Calculated properties

Task: estimate the HISS result for an O vacancy with added 2 H near the interface of amorphous SiO2 on amorphous InGaZnO4 (0.3 Å into the amorphous SiO2 from interface 1) (remark: one site in one model; a metastable level in HSE06; the same calculation in HSE06 missed its lab check).
Answer: transition level above valence band of amorphous InGaZnO4 (+1/0) 1.24 eV

Q: What does hybrid DFT (HSE06) give for an O vacancy near the interface of amorphous Al2O3 on amorphous InGaZnO4 (1.4 Å into the amorphous Al2O3 from interface 2, at a site bonded to 3 Al) (remark: one site in one model; one charge is only metastable; a nearby site is lower; a lower state of another sort isn't counted; not converged with the cell's size; a lower structure may be missing; this method missed its lab check)?
A: The transition level above valence band of amorphous InGaZnO4 (+2/+1) is 4.52 eV, the transition level below conduction band of amorphous InGaZnO4 (+2/+1) is -1.89 eV, the transition level above valence band of amorphous Al2O3 (+2/+1) is 4.34 eV, the transition level below conduction band of amorphous Al2O3 (+2/+1) is 1.10 eV, the transition level above valence band of amorphous InGaZnO4 (+2/0) is 3.57 eV and the transition level below conduction band of amorphous InGaZnO4 (+2/0) is -0.94 eV.